Computed values

At the r2SCAN level, tetragonal KTl(CN)4 (potassium tetracyanothallate(III)) (I41/a) shows an ab-plane effective electron mass of 3.3 m0 and a m_e*[001] of 5.4 m0.
At the r2SCAN level, SrZn(SeO3)2 (P21/c) shows an electron effective mass along a direction 7° from the reciprocal axis c* of 3.2 m0, an electron mass parallel to the b-axis of 16 m0 and a m_e* (7° from [100]) of 48 m0.
At the r2SCAN+U level, rhombohedral Co2CeCs2O6 (R-3m) shows an ab-plane effective electron mass of 17 m0.
At the r2SCAN level, tetragonal BiAcOS2 (P4/nmm) shows an ab-plane effective electron mass of 0.15 m0 and a m_e*[001] of 28 m0.
According to r2SCAN+U, triclinic Mn2O3 (manganic oxide) (P-1) has an effective electron mass along a direction 12° from [010] of 0.90 m0, an electron effective mass m_e* at 15° to [111] of 1.3 m0 and an electron effective mass m_e* at 14° to [10−1] of 3.5 m0.
At the r2SCAN level, sanguite (potassium trichloridocuprate(II)) (P21/c) shows an electron effective mass m_e* at 15° to [101] of 9.4 m0 and an electron mass parallel to the b-axis of 16 m0.
At the r2SCAN level, hexagonal ZrBaGe3O9 (P-6c2) shows an ab-plane effective electron mass of 0.54 m0 and a m_e*[001] of 0.44 m0.
At the r2SCAN+rVV10 level, monoclinic RuRb2Br4Cl2 (C2/m) shows an electron mass parallel to the b-axis of 11 m0, an electron effective mass m_e* at 14° to [10−1] of 13 m0 and an electron effective mass m_e* at 23° to [101] of 32 m0.
According to r2SCAN, tetragonal CaBaGe (P4/nmm) has an ab-plane effective electron mass of 0.13 m0 and a m_e*[001] of 1.5 m0.
According to r2SCAN+U, orthorhombic CoPO4 (cobalt(III) phosphate) (Pna21) has a conduction-band effective mass along a of 11 m0 and an electron mass parallel to the b-axis of 11 m0.
At the r2SCAN level, BaBi(SeO3)2Cl (Cmc21) shows a conduction-band effective mass along a of 0.72 m0, a m_e*[001] of 2.8 m0 and an electron mass parallel to the b-axis of 14 m0.
According to r2SCAN+rVV10, hexagonal Hg3AsSe4I (P63mc) has an ab-plane effective electron mass of 0.19 m0 and a m_e*[001] of 0.61 m0.
At the r2SCAN level, monoclinic RhPdSr2O6 (C2/m) shows an electron effective mass m_e* at 12° to [10−1] of 7.5 m0, an electron mass parallel to the b-axis of 9.4 m0 and an electron effective mass m_e* at 22° to [101] of 12 m0.
According to r2SCAN+rVV10, monoclinic BiSrBS4 (C2/m) has an electron mass parallel to the b-axis of 0.20 m0, a m_e* (3° from [100]) of 6.5 m0 and an electron effective mass along a direction 3° from the reciprocal axis c* of 8.8 m0.
At the r2SCAN+rVV10 level, orthorhombic AgCsSe (Cmcm) shows a m_e*[001] of 0.38 m0, a conduction-band effective mass along a of 0.63 m0 and an electron mass parallel to the b-axis of 0.64 m0.
At the r2SCAN+rVV10 level, monoclinic ThTl2Se3 (C2/m) shows an electron mass parallel to the b-axis of 0.54 m0, an electron effective mass m_e* at 6° to [101] of 0.62 m0 and an electron effective mass m_e* at 8° to [10−1] of 2.1 m0.
At the r2SCAN level, orthorhombic YGd3O6 (Cmc21) shows a m_e*[001] of 3.0 m0, a conduction-band effective mass along a of 4.2 m0 and an electron mass parallel to the b-axis of 6.1 m0.
According to r2SCAN+U, Fe2AlO4 (I-4m2) has an ab-plane effective electron mass of 1.3 m0.
According to r2SCAN+rVV10, rhombohedral MoV4Se10 (R3m) has an ab-plane effective electron mass of 0.86 m0.
At the r2SCAN+rVV10 level, triclinic BaN2H6Se2 (P-1) shows an electron effective mass along a direction 11° from the reciprocal axis c* of 0.53 m0, an effective electron mass along a direction 12° from [010] of 0.78 m0 and a m_e* (11° from [100]) of 0.90 m0.
At the r2SCAN+rVV10 level, monoclinic TaK2Br6 (P21/c) shows an electron effective mass perpendicular to the ab plane of 3.0 m0, an electron mass parallel to the b-axis of 3.5 m0 and a conduction-band effective mass along a of 4.4 m0.
At the r2SCAN level, rhombohedral Al2Bi2BaO7 (R32) shows an ab-plane effective electron mass of 0.60 m0 and a m_e*[001] of 48 m0.
According to r2SCAN, PbSO4 (Pnma) has an electron mass parallel to the b-axis of 0.86 m0, a m_e*[001] of 2.3 m0 and a conduction-band effective mass along a of 8.1 m0.
At the r2SCAN level, monoclinic AmBiSr2O6 (P21/c) shows a m_e*[001] of 1.2 m0 and an electron mass parallel to the b-axis of 4.3 m0.